Computed values

Calculations on SrBeSi₂N₄ [P6̄2c, #190] with DFT (r2SCAN) yield a total magnetic moment per atom of 0.0 μB per atom.
With DFT (PBEsol), we obtain for Sc₆Hg₂N [Fm3̄m, #225] a total magnetic moment per atom of 0.0 μB per atom.
Calculations on Ta₈Ge [I4/mmm, #139] with DFT (r2SCAN) yield a total magnetic moment per atom of 0.0 μB per atom.
With DFT (r2SCAN), we obtain for Ta4Ga2N [P4/mmm] a total magnetic moment per atom of 0.0 μB per atom.
Calculations on CsRb2YNb2O8 [P-3m1] with DFT (r2SCAN) yield a total magnetic moment per atom of 0.0 μB per atom.
With DFT (PBEsol), we obtain for LuIr₃Ga₂ [P6/mmm, #191] a total magnetic moment per atom of 0.0 μB per atom.
Calculations on Ba₂HfTiO₆ [Fm3̄m, #225] with DFT (r2SCAN) yield a total magnetic moment per atom of 0.0 μB per atom.
Calculations on yttrium scandate (YScO₃) [R3̄, #148] with DFT (r2SCAN) yield a total magnetic moment per atom of 0.0 μB per atom.
With DFT (r2SCAN), we obtain for Mg₆CdZnO₈ [P4/mmm, #123] a total magnetic moment per atom of 0.0 μB per atom.
With DFT (r2SCAN), we obtain for CaSb [P63/mmc] a total magnetic moment per atom of 0.0 μB per atom.
With DFT (r2SCAN), we obtain for MnTi₃N₄ [Pm3̄m, #221] a total magnetic moment per atom of 0.4 μB per atom.
With DFT (r2SCAN), we obtain for Zn₂MnO₃ [Cmc2₁, #36] a total magnetic moment per atom of 0.0 μB per atom.